Computed values

| Compound | Symmetry | Theory | Result |
|---|---|---|---|
| Mg2TaPd9 | P4/mmm, tetragonal | r²SCAN | ρλ product along the least favorable axis 21.2 ×10⁻¹⁶ Ω m² |
| Ca2LaMg | I4/mmm, tetragonal | r²SCAN | ρλ product along the least favorable axis 108 ×10⁻¹⁶ Ω m² |
| Sr3RhRu2O9 | P-3m1, trigonal | r²SCAN | ρλ product along the least favorable axis 26.6 ×10⁻¹⁶ Ω m²; spin polarization of the current 29 % |
| Mg3Ga3Al | C2/m, monoclinic | r²SCAN | ρλ product along the least favorable axis 28.5 ×10⁻¹⁶ Ω m² |
| SrCu2Bi2 | P21/m | r2SCAN+rVV10 | ρλ product along the least favorable axis 55.0 ×10⁻¹⁶ Ω m² |
| Mn3Rh4Sb | I4/mmm, tetragonal | r²SCAN | ρλ product along the least favorable axis 33.0 ×10⁻¹⁶ Ω m²; spin polarization of the current 79 % |
| La6Si2Te3Se | C2/m, monoclinic | r2SCAN+rVV10 | ρλ product along the least favorable axis 34.3 ×10⁻¹⁶ Ω m² |
| Cr2RhTe6 | P-31m | r2SCAN+rVV10 | ρλ product along the least favorable axis 66.3 ×10⁻¹⁶ Ω m² |
| TaNb3In2C2 | P3m1, trigonal | r²SCAN | ρλ product along the least favorable axis 23.7 ×10⁻¹⁶ Ω m² |
| Ni2GaAl2 | P-3m1 | r²SCAN | ρλ product along the least favorable axis 22.8 ×10⁻¹⁶ Ω m² |
| CaBi3Se6 | P2_1/m, monoclinic | r2SCAN+rVV10 | ρλ product along the least favorable axis 277 ×10⁻¹⁶ Ω m² |
| MnNi14Sb | P4/mmm, tetragonal | r²SCAN | ρλ product along the least favorable axis 11.3 ×10⁻¹⁶ Ω m²; spin polarization of the current 58 % |
| PtSbAs | P2_1/c, monoclinic | r²SCAN | ρλ product along the least favorable axis 62.5 ×10⁻¹⁶ Ω m² |
| Ti4C2SbAs | P-6m2, hexagonal | r²SCAN | ρλ product along the least favorable axis 26.2 ×10⁻¹⁶ Ω m² |
| V2W4Al3C3 | C2/c, monoclinic | r²SCAN | ρλ product along the least favorable axis 22.7 ×10⁻¹⁶ Ω m² |
| Ni4GeSi3 | Pm, monoclinic | r²SCAN | ρλ product along the least favorable axis 14.9 ×10⁻¹⁶ Ω m² |